Relaxed structures from a DFT study of C on Al's site next to Zn on Al's site in Al2O3 (R-3c)

They can include metastable forms, forms that only their symmetry keeps from distorting, and reference structures, such as a clean host or a free molecule. Many lattices were held, and may come from another functional. Learned potentials proposed many of the starting structures, and made any amorphous part.

A supercell with the defect (30 Al, 1 C, 48 O and 1 Zn atoms, charge +1, net moment 1 μB), relaxed in r2SCAN:
80
Lattice="4.7596 8.2438 0 9.5191 0 0 4.7596 -2.7479 -8.6642" pbc="T T T"
Al 9.582 0.004 -8.474
Al 14.247 -0.017 -8.44
Al 11.906 4.116 -8.435
Al 16.66 4.127 -8.41
O 5.598 -1.387 -7.707
O 7.951 -0.154 -7.716
O 12.706 5.559 -7.72
O 12.583 -0.116 -7.582
O 10.253 1.503 -7.577
O 14.898 1.457 -7.579
O 12.816 2.752 -7.569
O 8.159 2.875 -7.588
O 15.026 3.967 -7.567
O 17.339 5.627 -7.572
O 10.393 -1.374 -7.542
O 10.304 4.068 -7.53
Zn 7.177 1.358 -6.889
Al 14.229 5.433 -6.825
Al 9.503 5.58 -6.835
Al 11.893 1.382 -6.745
Al 11.861 -1.361 -6.259
Al 14.295 2.711 -6.256
Al 9.525 2.776 -6.25
O 4.041 -1.5 -5.412
C 7.133 -1.386 -5.386
O 8.438 -1.385 -5.386
O 11.14 0.116 -5.402
O 13.365 1.343 -5.402
O 6.391 2.611 -5.352
O 11.191 2.66 -5.403
O 8.855 4.305 -5.401
O 13.558 4.258 -5.41
O 15.65 5.53 -5.405
O 11.242 5.728 -5.379
O 6.492 -0.278 -5.328
O 8.629 1.411 -5.335
Al 7.138 4.134 -4.591
Al 4.698 -0.039 -4.516
Al 9.525 0.082 -4.505
Al 11.961 4.082 -4.52
Al 11.901 1.373 -4.085
Al 7.205 1.458 -4.058
Al 14.315 5.418 -4.017
Al 9.428 5.498 -4.019
O 3.29 -0.015 -3.253
O 5.524 1.21 -3.306
O 12.643 2.858 -3.25
O 10.466 4.161 -3.289
O 7.798 5.401 -3.259
O 14.959 6.982 -3.297
O 8.045 0.025 -3.228
O 10.263 1.277 -3.224
O 7.899 2.919 -3.248
O 5.687 4.075 -3.228
O 12.657 5.386 -3.224
O 10.231 6.942 -3.216
Al 4.765 2.683 -2.415
Al 9.543 2.776 -2.395
Al 7.099 6.884 -2.396
Al 11.904 6.873 -2.352
Al 4.744 -0.032 -1.891
Al 9.508 0.029 -1.894
Al 7.134 4.122 -1.916
Al 11.92 4.116 -1.886
O 1.643 -0.13 -1.118
O 6.396 -0.124 -1.064
O 4.048 1.474 -1.14
O 8.75 1.509 -1.119
O 6.227 2.727 -1.094
O 10.98 2.76 -1.094
O 4.046 4.016 -1.069
O 8.787 4.021 -1.106
O 6.391 5.606 -1.086
O 11.189 5.596 -1.058
O 8.594 6.82 -1.113
O 13.363 6.896 -1.082
Al 2.352 1.333 -0.156
Al 7.14 1.365 -0.241
Al 4.766 5.522 -0.221
Al 9.515 5.476 -0.236

A supercell with the defect (30 Al, 1 C, 48 O and 1 Zn atoms, charge +1, net moment 1 μB), relaxed in HSE06:
80
Lattice="4.7596 8.2438 0 9.5191 0 0 4.7596 -2.7479 -8.6642" pbc="T T T"
Al 9.631 0.002 -8.487
Al 14.251 -0.009 -8.431
Al 11.915 4.113 -8.427
Al 16.659 4.127 -8.408
O 7.958 -0.118 -7.776
O 5.607 -1.382 -7.71
O 12.697 5.568 -7.724
O 12.581 -0.118 -7.582
O 10.259 1.503 -7.575
O 14.888 1.467 -7.582
O 12.81 2.756 -7.566
O 8.166 2.888 -7.586
O 15.025 3.97 -7.567
O 17.341 5.63 -7.574
O 10.39 -1.375 -7.54
O 10.308 4.072 -7.529
Zn 7.163 1.398 -6.877
Al 14.218 5.43 -6.834
Al 9.505 5.583 -6.84
Al 11.898 1.385 -6.745
Al 11.858 -1.362 -6.257
Al 14.295 2.713 -6.252
Al 9.525 2.78 -6.245
O 4.04 -1.5 -5.415
C 7.125 -1.384 -5.388
O 8.423 -1.373 -5.41
O 11.138 0.117 -5.402
O 13.363 1.343 -5.4
O 11.191 2.662 -5.399
O 8.856 4.308 -5.398
O 13.554 4.264 -5.409
O 15.647 5.532 -5.404
O 11.242 5.735 -5.37
O 6.487 -0.281 -5.336
O 8.627 1.412 -5.335
O 6.378 2.629 -5.33
Al 7.136 4.136 -4.591
Al 4.696 -0.041 -4.516
Al 9.524 0.089 -4.505
Al 11.961 4.083 -4.519
Al 11.9 1.372 -4.085
Al 7.203 1.468 -4.058
Al 14.318 5.415 -4.013
Al 9.427 5.496 -4.017
O 3.288 -0.018 -3.254
O 5.524 1.203 -3.306
O 10.468 4.161 -3.285
O 7.795 5.4 -3.261
O 14.955 6.983 -3.301
O 8.042 0.027 -3.232
O 10.264 1.277 -3.223
O 7.901 2.922 -3.245
O 12.644 2.858 -3.248
O 5.681 4.077 -3.211
O 12.661 5.385 -3.221
O 10.231 6.94 -3.217
Al 4.765 2.67 -2.426
Al 9.544 2.775 -2.392
Al 7.098 6.88 -2.396
Al 11.904 6.872 -2.353
Al 4.745 -0.041 -1.889
Al 9.505 0.026 -1.9
Al 7.136 4.124 -1.916
Al 11.918 4.117 -1.883
O 1.64 -0.139 -1.126
O 6.399 -0.126 -1.064
O 4.054 1.469 -1.145
O 8.758 1.506 -1.119
O 6.238 2.72 -1.098
O 10.988 2.757 -1.09
O 8.788 4.016 -1.107
O 6.389 5.603 -1.084
O 11.189 5.597 -1.057
O 8.593 6.814 -1.115
O 13.363 6.896 -1.085
O 4.034 4.004 -1.04
Al 2.345 1.304 -0.18
Al 7.155 1.357 -0.243
Al 4.767 5.53 -0.213
Al 9.512 5.471 -0.229

A supercell with the defect (30 Al, 1 C, 48 O and 1 Zn atoms, charge +1, net moment 1 μB), relaxed in PBEsol:
80
Lattice="4.7596 8.2438 0 9.5191 0 0 4.7596 -2.7479 -8.6642" pbc="T T T"
Al 9.559 0.007 -8.459
Al 14.248 -0.021 -8.442
Al 11.901 4.113 -8.439
Al 16.661 4.129 -8.408
O 5.603 -1.388 -7.7
O 7.943 -0.157 -7.693
O 12.709 5.551 -7.722
O 12.586 -0.117 -7.582
O 10.252 1.506 -7.577
O 14.902 1.455 -7.574
O 12.821 2.748 -7.57
O 8.156 2.872 -7.584
O 15.025 3.965 -7.566
O 17.34 5.628 -7.569
O 10.397 -1.374 -7.542
O 10.304 4.063 -7.529
Zn 7.182 1.348 -6.895
Al 14.232 5.439 -6.821
Al 9.507 5.576 -6.831
Al 11.892 1.379 -6.747
Al 11.866 -1.363 -6.258
Al 14.292 2.713 -6.255
Al 9.524 2.772 -6.252
O 4.044 -1.501 -5.411
C 7.137 -1.389 -5.388
O 8.446 -1.396 -5.382
O 11.142 0.116 -5.403
O 13.365 1.343 -5.402
O 6.396 2.599 -5.363
O 11.191 2.657 -5.404
O 8.857 4.305 -5.404
O 13.559 4.255 -5.411
O 15.65 5.529 -5.408
O 11.239 5.724 -5.388
O 6.499 -0.276 -5.319
O 8.626 1.409 -5.338
Al 7.141 4.134 -4.597
Al 4.702 -0.038 -4.519
Al 9.525 0.073 -4.51
Al 11.958 4.083 -4.525
Al 11.901 1.373 -4.082
Al 7.205 1.45 -4.056
Al 14.312 5.419 -4.017
Al 9.43 5.5 -4.017
O 3.292 -0.014 -3.252
O 5.523 1.211 -3.304
O 7.9 2.92 -3.253
O 10.467 4.162 -3.291
O 7.795 5.401 -3.261
O 14.959 6.983 -3.296
O 8.046 0.022 -3.227
O 10.26 1.275 -3.226
O 12.641 2.859 -3.249
O 5.692 4.069 -3.239
O 12.653 5.386 -3.227
O 10.231 6.944 -3.215
Al 4.765 2.69 -2.41
Al 9.543 2.776 -2.399
Al 7.097 6.886 -2.4
Al 11.904 6.873 -2.355
Al 4.742 -0.027 -1.888
Al 9.51 0.032 -1.889
Al 7.133 4.121 -1.915
Al 11.921 4.113 -1.884
O 1.647 -0.127 -1.114
O 6.395 -0.125 -1.063
O 4.043 1.479 -1.134
O 8.745 1.512 -1.121
O 6.222 2.73 -1.093
O 10.974 2.759 -1.095
O 4.054 4.021 -1.084
O 8.788 4.022 -1.106
O 6.392 5.608 -1.089
O 11.19 5.597 -1.058
O 8.593 6.821 -1.114
O 13.361 6.897 -1.08
Al 7.131 1.369 -0.24
Al 4.763 5.52 -0.227
Al 9.519 5.478 -0.24
Al 2.36 1.349 -0.144

A supercell with the defect (30 Al, 1 C, 48 O and 1 Zn atoms, charge +1, net moment 1 μB), relaxed in RPBE:
80
Lattice="4.7596 8.2438 0 9.5191 0 0 4.7596 -2.7479 -8.6642" pbc="T T T"
Al 9.565 0.006 -8.462
Al 14.246 -0.022 -8.441
Al 11.901 4.112 -8.437
Al 16.66 4.13 -8.408
O 5.604 -1.385 -7.697
O 7.953 -0.17 -7.694
O 12.709 5.549 -7.719
O 12.586 -0.113 -7.582
O 10.253 1.502 -7.576
O 14.893 1.452 -7.575
O 12.814 2.75 -7.568
O 8.156 2.879 -7.583
O 15.028 3.969 -7.564
O 17.343 5.625 -7.568
O 10.394 -1.375 -7.541
O 10.308 4.068 -7.527
Zn 7.18 1.344 -6.896
Al 14.232 5.439 -6.819
Al 9.509 5.578 -6.83
Al 11.892 1.38 -6.746
Al 11.867 -1.363 -6.257
Al 14.291 2.714 -6.253
Al 9.525 2.774 -6.25
O 4.042 -1.497 -5.412
C 7.137 -1.389 -5.395
O 8.45 -1.393 -5.392
O 11.139 0.112 -5.403
O 13.369 1.343 -5.402
O 6.391 2.607 -5.357
O 11.189 2.661 -5.404
O 8.854 4.303 -5.402
O 13.557 4.253 -5.41
O 15.654 5.53 -5.407
O 11.239 5.719 -5.396
O 6.495 -0.275 -5.33
O 8.633 1.41 -5.336
Al 7.14 4.135 -4.598
Al 4.701 -0.037 -4.519
Al 9.525 0.074 -4.509
Al 11.957 4.083 -4.524
Al 11.901 1.373 -4.083
Al 7.206 1.455 -4.056
Al 14.313 5.418 -4.017
Al 9.428 5.499 -4.017
O 3.287 -0.015 -3.253
O 5.526 1.212 -3.305
O 7.903 2.919 -3.252
O 10.464 4.162 -3.29
O 7.795 5.405 -3.261
O 14.96 6.98 -3.296
O 8.042 0.024 -3.228
O 10.264 1.279 -3.224
O 12.643 2.856 -3.249
O 5.687 4.07 -3.235
O 12.656 5.39 -3.226
O 10.234 6.939 -3.216
Al 4.765 2.686 -2.412
Al 9.544 2.778 -2.398
Al 7.096 6.886 -2.399
Al 11.904 6.873 -2.355
Al 4.742 -0.029 -1.888
Al 9.509 0.032 -1.889
Al 7.132 4.122 -1.915
Al 11.921 4.114 -1.883
O 1.645 -0.123 -1.114
O 6.392 -0.122 -1.062
O 4.04 1.474 -1.138
O 8.744 1.508 -1.12
O 6.227 2.728 -1.094
O 10.98 2.759 -1.094
O 4.05 4.024 -1.079
O 8.785 4.026 -1.107
O 6.388 5.605 -1.088
O 11.189 5.593 -1.056
O 8.597 6.82 -1.113
O 13.366 6.898 -1.081
Al 7.132 1.367 -0.239
Al 4.763 5.521 -0.224
Al 9.518 5.477 -0.238
Al 2.36 1.345 -0.148
